Simulation summary

MnAl2Si in P42/mnm by the RPA on formation and cohesion (on r2SCAN's orbitals) => cohesive energy in the random-phase approximation 3.59 eV/atom
Hf3Zr2N4 in C2/m by the RPA on formation and cohesion (on r2SCAN's orbitals) => cohesive energy in the random-phase approximation 7.18 eV/atom